Simulation summary

Mn at the coincidence interface of Ir(111) with N-terminated WC-type TaN(0001), substituting on the most open Ir site, one solute atom per 1.02 nm², matched at 16:13 surface cells, rotated by 13.9°, TaN strained by 2.7% and 2.7% by r²SCAN (remark: not checked against measurements; an idealized interface, with no sites tried inside the TaN) => segregation energy from a substitutional site in bulk Ir (negative if bound) -0.78 eV